{"formula": "NaInPb6", "sg": "P-6m2, #187", "xc": "linear response in PBEsol", "electron-phonon coupling λ": 1.01}